First-principles data

- 4H-SiC, point defect Fe(Si), 4H, hexagonal Si site, charge state +1, 1 unpaired electron: r²SCAN + T-matrix (remark: not checked against measurements; the defect's scattering is probably a little low; a weak resonance can come from the cell's size; leaves out scattering by the defect's spin or reorientation) frequency of resonant phonon scattering 6.3 THz